- Nb₄InGaC₂ (P-6m2): v2-sregTM electronic DOS in a window of about ±0.4 eV centered on the Fermi energy 0.416 states/eV per atom
- VCr₂AlB₄ (Pmmm), neutral aluminum vacancy, 32-atom cell: DFT (PBEsol) electronic DOS in a window of about ±0.4 eV centered on the Fermi energy 0.500 states/eV per atom
- Sc₄Pt₂PdAg (R-3m), neutral antisite platinum on the palladium sublattice, 32-atom cell: DFT (PBEsol) electronic DOS in a window of about ±0.4 eV centered on the Fermi energy 0.710 states/eV per atom
- UIrGa₅ (P4/mmm), silicon atom occupying a gallium lattice site (12-fold site), 1 in 20: DFT (PBEsol) electronic DOS in a window of about ±0.4 eV centered on the Fermi energy 0.828 states/eV per atom